Crystal, Symmetry, Case, Method, Remark, Isotropic HFCC of ²⁹Si [MHz], ²⁹Si dipolar hyperfine coupling T (A∥ = a_iso + 2T) [MHz]
4H-SiC, No. 186, "vanadium at the Si position complexed with a C self-interstitial, 4H polytype, charge 0, spin 1/2, on the quasi-cubic site of Si, about Cs symmetry, nucleus: Si with 4 C at 1.86 to 1.90 Å, 3.11 Å from the atom with the most spin, mean of 2 alike", DD-PBE0 on HSE06 geometries, the isotropic part lacks core polarization, -26.0, -1.49
diamond cubic Si, No. 227, "Cu interstitial, charge 0, spin 1/2, about Td symmetry, nucleus: Si with 4 Si at 2.35 to 2.36 Å, 4.78 Å from the atom with the most spin, mean of 4 alike", PBEsol on HSE06 geometries, probably depends on the cell's size; the isotropic part lacks core polarization, -59.7, -1.96
beta-Si3N4, P63/m, "vanadium (V, which isn't a vacancy) on Si's site, charge -1, spin 1, about Cs symmetry, nucleus: Si with 4 N at 1.67 to 1.75 Å, 3.07 Å from the atom with the most spin, mean of 2 alike", PBEsol on HSE06 geometries, the isotropic part lacks core polarization, -12.8, -0.42
zinc-blende Si0.5Ge0.5, -, "Nb at the Si position, an ordered alloy, charge -1, spin 1, about Td symmetry, nucleus: Si with 4 Ge at 2.40 Å, 6.79 Å from the atom with the most spin, mean of 12 alike, the higher in isotropic coupling's size of 2 such", PBEsol on HSE06 geometries, the isotropic part lacks core polarization, 0.55, 0.06